{"compound": "Ca₂YS₃", "space_group": "P3̄m1", "method": "r2SCAN meta-GGA", "density of states N(E) averaged over approximately EF ± 0.2 eV [states/eV per atom]": 0.220, "intraband plasma frequency ωp (isotropic average) [eV]": 3.426, "ab-plane unscreened plasma frequency [eV]": 4.042, "ωp ∥ c [eV]": 1.591, "product of resistivity and electron mean free path, averaged over directions [10⁻¹⁶ Ω m²]": 28.62, "ρλ figure of merit for basal-plane transport [10⁻¹⁶ Ω m²]": 20.62}
{"compound": "ScAlN₂", "space_group": "P3m1", "system": "at 2.5 GPa", "method": "r2SCAN meta-GGA", "unit cell dimension a [Å]": 3.311, "unit-cell edge length c [Å]": 5.147, "volumetric mass density [g/cm³]": 3.396, "mean NN distance [Å]": 1.931, "minimum first-shell distance around Al [Å]": 1.867, "first-shell Al bond distance (max.) [Å]": 1.972}
{"compound": "LiCd2GaTe4", "space_group": "I-42m", "system": "at 1.5 GPa", "method": "r2SCAN meta-GGA", "unit cell dimension a [Å]": 6.384, "unit-cell edge length c [Å]": 12.32, "volumetric mass density [g/cm³]": 5.370, "mean NN distance [Å]": 2.674, "minimum first-shell distance around Te [Å]": 2.614, "first-shell Te bond distance (max.) [Å]": 2.801}
{"compound": "LiAgIn₂", "space_group": "Fm3̄m", "method": "HSE06 hybrid DFT", "lowest zone-center optical phonon frequency (negative if imaginary) [1/cm]": 94.48}
{"compound": "CoNiVSi₃", "space_group": "I2₁2₁2₁", "method": "GGA-PBEsol", "bulk modulus [GPa]": 191}
{"compound": "Ti₃Mo", "space_group": "Cmmm", "method": "EAM (force field)", "remark": "without LO-TO splitting", "highest Γ-point phonon frequency [1/cm]": 301}
{"compound": "HgZnTe₂", "space_group": "I4̄2d", "system": "at 3 GPa", "method": "N12", "lowest zone-center optical phonon frequency (negative if imaginary) [1/cm]": 25.43}
{"compound": "NbNiCo₄", "space_group": "F4̄3m", "method": "MACE-MPA-0 (machine-learned potential)", "longitudinal wave velocity of the polycrystalline aggregate [km s⁻¹]": 6.448, "transverse elastic wave velocity in the polycrystal [km s⁻¹]": 3.257, "elastic Debye temperature θD [K]": 473.1}
{"compound": "Ag2CdZrS4", "space_group": "I-42m", "system": "-0.5% biaxial strain in the (100) plane", "method": "HSE06 hybrid DFT", "volume per atom [Å3/atom]": 24.8}
{"compound": "SrCa₃Ag", "space_group": "Pm3̄m", "method": "DFT-LDA", "volume per atom [Å3/atom]": 37.6}
{"compound": "ramsdellite-type TiO₂", "system": "-1.2% biaxial strain in the (100) plane", "method": "GFN1-xTB (tight binding)", "strain energy Es [meV per atom]": 2.180, "mean biaxial stress (tension positive) [GPa]": -2.985}
{"compound": "AgZnInTe₂Se", "space_group": "P1", "method": "PET-OMAD-S (machine-learned potential)", "volume per atom [Å3/atom]": 29.3}
{"compound": "Mg₃ScAg₄", "space_group": "P4/mmm", "method": "r2SCAN meta-GGA", "volume per atom [Å3/atom]": 18.6}
{"compound": "AlNbO₄", "space_group": "Pnc2", "system": "+2.4% uniaxial strain along [100], other dimensions held", "method": "HSE06 hybrid DFT", "lowest zone-center optical phonon frequency (negative if imaginary) [1/cm]": 139.9}
{"compound": "Ti₂FeIr₂CuGa₂", "space_group": "P4̄m2", "method": "HSE06 hybrid DFT", "density of states N(E) averaged over approximately EF ± 0.2 eV [states/eV per atom]": 0.286}
{"compound": "Sr₃Sc₂O₅Te", "space_group": "P4/mmm", "method": "MACE-MPA-0 (machine-learned potential)", "volume per atom [Å3/atom]": 17.7}
{"compound": "TiNbO₄", "space_group": "I4̄m2", "method": "r2SCAN meta-GGA", "volume per atom [Å3/atom]": 12.4}
{"compound": "TiNi₂Pt₂", "space_group": "C2/m", "method": "GGA-PBEsol", "longitudinal wave velocity of the polycrystalline aggregate [km s⁻¹]": 4.974, "transverse elastic wave velocity in the polycrystal [km s⁻¹]": 2.408, "elastic Debye temperature θD [K]": 341.2}
{"compound": "Cs₂SiClBr₅", "space_group": "I4mm", "method": "HSE06 hybrid DFT", "volume per atom [Å3/atom]": 35.6}
{"compound": "HfTi₃Ge₂", "space_group": "Fmm2", "method": "HSE06 hybrid DFT", "bulk modulus [GPa]": 143}
{"compound": "HfTiVN3", "space_group": "Imm2", "method": "GGA-PBEsol", "formation energy per atom [eV/atom]": -1.61}
{"compound": "Na5CuSbAs", "space_group": "R3m", "method": "HSE06 hybrid DFT", "calculated energy gap [eV]": 0.93}
{"compound": "NaLi₂F₃", "space_group": "Immm", "method": "AM05", "lowest zone-center optical phonon frequency (negative if imaginary) [1/cm]": 35.92}
{"compound": "ZrV₂C₂", "space_group": "Immm", "system": "on the lattice of TiV2C2", "method": "SevenNet-l3i5 (machine-learned potential)", "lowest zone-center optical phonon frequency (negative if imaginary) [1/cm]": 153.3}